First-principles data

- ordered Ca₃Al₀.₅Ga₀.₅O (Fm3̄m): hybrid DFT (HSE06) density of states within about 0.2 eV of the Fermi level 0.563 states/eV per atom
- C₁₀H₈N₆ (P2₁/c), [100], [010] shear strain component = +1.12%: rVV10 energy relative to the unstrained cell 0.030 meV/atom, shear stress 0.090 GPa
- Sr₂PtI (P2₁/m): DFT (r2SCAN) density of states within about 0.2 eV of the Fermi level 0.398 states/eV per atom
- Co₃Pt₂Pd₂Ni (P4̄m2): DFT (r2SCAN) energy of formation -0.07 eV per atom
- ordered In₀.₆Ga₀.₄P₀.₄As₀.₆ (Imm2), -1.2% equibiaxial strain in (010): hybrid DFT (HSE06) calculated band gap 1.03 eV
- Ba₂TiNbO₆ (P4/mmm): DFT (r2SCAN) density 6.381 g/cm³, mean distance to the nearest neighbour 2.182 Å, lattice constant a 4.054 Å, lattice constant c 8.097 Å, mean distance from the Nb site to its 6 nearest neighbours 2.026 Å
- WInO₄ (P3̄m1): vdW-DF (remark: doubtful: it includes the strain energy of another functional's geometry) energy of formation -2.05 eV per atom
- PdRu6 (R-3m): PET-OMAD-S (machine-learned potential) shear modulus (Hill average) 162.2 GPa, Young's modulus (Hill average) 411.7 GPa, elastic constant C11 557.8 GPa, elastic constant C12 196.3 GPa, elastic constant C13 155.7 GPa, elastic constant C33 547.3 GPa
- Ta₂MnSe₄ (C2/m), 120° spin-spiral state: DFT (PBEsol) net moment 0.00 μB per atom
- α-tungsten hexachloride, at a pressure of 1.5 GPa: r²SCAN+rVV10 hole mass (harmonic mean over directions) 0.873 m_e
- TiCo2Al2 (R3m), -1% uniaxial strain along [0001]: PBEsol+DMFT largest lasting moment of a d shell in the paramagnet 0.381 μB, largest instantaneous moment of a d shell 1.650 μB, mass enhancement of the quasiparticles 1.576
- FeRhAu (P4/nmm): SCAN+rVV10 net moment 1.13 μB per atom
- MgZn₅S₃Te₃ (P3m1): hybrid DFT (HSE06) (remark: doubtful: it includes the strain energy of another functional's geometry) energy of formation -0.75 eV per atom
- Dy₂MnS₅ (Pbam): DFT (PBE) volume 19.1 Å³ per atom
- BaLaFeBiO6 (Cm): HSE12s net moment 0.40 μB per atom
- LaZnGa (Ima2): PET-OMat-S (machine-learned potential) volume 22.9 Å³ per atom
- Ti₅N₄ (I4/m): TM (remark: doubtful: it includes the strain energy of another functional's geometry) energy of formation -1.72 eV per atom
- ordered In₀.₄Ga₀.₆P (Imm2), +1.6% biaxial strain in (100), no Poisson relaxation: MACE-MPA-0 (machine-learned potential) energy relative to the unstrained cell 6.442 meV/atom, mean in-plane stress, positive in tension 2.684 GPa
- Pt₄Ni₂Pd₃ (Immm): MACE-MPA-0 (machine-learned potential) lowest optical phonon at the zone centre (negative if imaginary) 79.89 cm⁻¹
- NaLiBeGeSe₄ (I4̄), -0.5% uniaxial deformation along [001]: DFT (r2SCAN) calculated band gap 2.42 eV
- Ta3W3Ti2 (Immm): MACE-MPA-0 (machine-learned potential) energy of formation -0.05 eV per atom
- C₁₄H₁₆N₂S₆ (P1̄), at a pressure of 4 GPa: rVV10 mean electron mass 1.41 electron masses
- ordered Ga₀.₃₇₅Al₀.₆₂₅P₀.₁₂₅As₀.₈₇₅ (Pm), +1.6% uniaxial deformation along [001]: DFT (PBEsol) hole mass (harmonic mean over directions) 0.185 m_e, energy relative to the unstrained cell 2.157 meV/atom, uniaxial stress, positive in tension 1.965 GPa
- TeO₂Br₂ (P4/mmm): DFT-LDA density of states within about 0.2 eV of the Fermi level 0.604 states/eV per atom
- Pb₄H₆Cl₁₀Si₄ (P1̄): rVV10 volume 25.2 Å³ per atom
- BaPdO₃ (P6₃mc): MACE-MPA-0 (machine-learned potential) lowest optical phonon at the zone centre (negative if imaginary) 72.21 cm⁻¹
- LuHBrI (P3̄m1), P3̄m1 ordered phase, 25% dissimilar pairs: optPBE-vdW (remark: doubtful: it includes the strain energy of another functional's geometry) energy of formation -1.50 eV per atom
- MnFe₂PdCo₂ (P4mm): DFT (r2SCAN) elastic constant C13 141.4 GPa, elastic constant C33 233.2 GPa, elastic constant C44 122.7 GPa, largest spin moment on one atom 3.860 μB, Poisson's ratio (Hill average) 0.289, longitudinal speed of sound in a polycrystal 5.745 km/s
- Ag₂InF₅ (Cmcm), +0.5% equibiaxial strain in (010): DFT (PBEsol) volume 17.2 Å³ per atom
- GaAl3NAs3 (P3m1): DFT (PBEsol) energy of formation -0.37 eV per atom
- ordered Ga₀.₆Al₀.₄P₀.₈Sb₀.₂ (Cm): PET-OMat-S (machine-learned potential) shear modulus (Hill average) 41.19 GPa, Young's modulus (Hill average) 103.1 GPa, Poisson's ratio (Hill average) 0.251, Vickers hardness (empirical estimate) 6.220 GPa, longitudinal speed of sound in a polycrystal 5.736 km/s, transverse speed of sound in a polycrystal 3.306 km/s
- Hf₄MnPd₃ (P4/mmm): PET-OMat-S (machine-learned potential) lowest optical phonon at the zone centre (negative if imaginary) 39.96 cm⁻¹